Calculated properties

rev-vdW-DF2 gives the MoOCl4 + Al → MoOCl3 + AlCl reaction with all species adsorbed on Mo(321) (remark: this method puts whole depositions too far uphill) a reaction energy (each species adsorbed separately) of -1.16 eV.

rev-vdW-DF2//r2SCAN+rVV10 gives the reaction Ru(EtCp)2 → C14H17Ru* + H* (by C-H scission; Ru(EtCp)2 = bis(ethylcyclopentadienyl)ruthenium) at a full inhibitor layer of ethanol (bound by EtOH → C2H5O* + ½ H2; 5.4 per nm²) on clean Co(0001) (1.47 nm² surface unit cell) (remark: not checked against measurements; a product has no bond to the surface, and might desorb; the inhibitors move aside, over an unknown barrier) a reaction energy (from the separated reactants to the adsorbed products) of 1.60 eV.

rev-vdW-DF2//r2SCAN+rVV10 gives the etch step *IrBr2 + *Br → IrBr3(g) (the Ir is an adatom, and takes Br from the terrace) on Ir(111) with its terrace covered by 3.9 Br per nm² (surface unit cell of 1.02 nm²) (remark: not checked against measurements; a structure isn't fully relaxed) a reaction energy (to the adsorbed product in its lowest form found) of -0.04 eV.

optB88-vdW//rev-vdW-DF2 predicts that the reaction CuO(dmap)* → Cu(dmap)* + O* on Cu(111) (dmap: 1-dimethylamino-2-propoxide) (remark: this method puts whole depositions too far uphill) has a reaction energy (each species adsorbed separately) of 0.20 eV.

r2SCAN+rVV10//rev-vdW-DF2 predicts that the decomposition of SiH2* into SiH* and H* over Ni/Si-terminated NiSi(010) (lattice constants ordered b < a < c) (remark: not checked against measurements) has a reaction energy (each species adsorbed separately) of -0.13 eV.

r2SCAN+rVV10//rev-vdW-DF2 predicts that CN* → C* + N* on N-precovered Ru(0001) (5.9 N/nm²) (1.02 nm² surface supercell) (remark: not checked against measurements) has a reaction energy (each species adsorbed separately) of 0.57 eV.

HSE06-D3(BJ)//r2SCAN+rVV10 predicts that the reaction O-H* + Ru(cymene)(chd) → O-Ru(chd)(cymene·H)* (Ru(cymene)(chd) = (1,3-cyclohexadiene)(p-cymene)ruthenium) at a full inhibitor layer of bis(dimethylamino)dimethylsilane (bound by SiMe2(NMe2)2 + H* → SiC4H12N* + C2H7N; 2.1 per nm²) on amorphous SiO2 with 4.1 OH per nm² (1.45 nm² cell) (remark: not checked against measurements; one patch of a glass that a learned potential made; the slab has a lower form) has a reaction energy (from the separated reactants to the adsorbed products) of 1.19 eV.

RPBE//r2SCAN+rVV10 gives the reaction GaMe3 → GaMe2* + Me* (dissociative adsorption) on bare Rh(111) (0.99 nm² cell) (remark: not checked against measurements; its electronic state is in doubt; other bonds change too; r2SCAN+rVV10's magnetism here may be an artefact) a reaction energy (from the separated reactants to the product) of -0.76 eV.

optB88-vdW//r2SCAN+rVV10 gives the reaction Si(nBu)(OH)3 → Si(nBu)(OH)2* + OH* (Si(nBu)(OH)3 = butyltrihydroxysilane) on clean W(110) (1.13 nm² surface unit cell) (remark: not checked against measurements) a reaction energy (from the separated reactants to the adsorbed products, with the surface annealed) of -2.34 eV.